First-principles data

Ba3RuN3 (0001) in P63/m, film thickness 10.9 Å; r2SCAN; electron affinity: 2.26 eV
lithium iodate (10-10) in P63, film thickness 14.0 Å; PBEsol; electron affinity: 2.91 eV
aluminium oxide (001) in P21/c, film thickness 10.1 Å; HSE12s; electron affinity: 4.34 eV [measured: Al2O3 (amorphous): electron affinity = 3 eV]
ScPoBr in Pmmn, 2D sheet, 2-layer; HSEsol; electron affinity: 4.21 eV
TaSe2H in R3m, 2D sheet, thickness 1 layer; HSE06+D3; electron affinity: 3.38 eV
NaLi2Sb (110) in Fm-3m, film thickness 21.5 Å; r2SCAN; electron affinity: 2.56 eV
CaHgI2 (11-20) in R-3m, film thickness 19.7 Å; LDA; electron affinity: 2.91 eV
AlP in P42/mnm, (001) surface, 11.7 Å film; TASK; electron affinity: 3.19 eV
ScSbSe2Te in Cm, 2D sheet, 2-layer; LDA (remark: doubtful); electron affinity: 4.82 eV
Na3Tl2Br5 (100) in C2/m, film thickness 12.6 Å; HSE06; electron affinity: 2.53 eV
InBSb2 (11-20) in P3m1, film thickness 8.1 Å; r2SCAN; electron affinity: 4.25 eV
AlB2N2P (100) in I-4m2, film thickness 8.9 Å; r2SCAN; electron affinity: 3.70 eV
Rb2ZrCl4Br2 in I4/m, (101) surface, 11.9 Å film; HSE06; electron affinity: 2.96 eV
K2CaSn2S4 (100) in C2/m, film thickness 19.5 Å; WC; electron affinity: 2.77 eV
ordered Sn0.25Si0.25Ge0.5 (10-10) in P-3m1, hydrogen-terminated film, 3.6 Å thick; HSE06; electron affinity: 3.27 eV
NaBeSb in P63/mmc, (11-20) surface, 6.2 Å film; PBEsol; electron affinity: 3.59 eV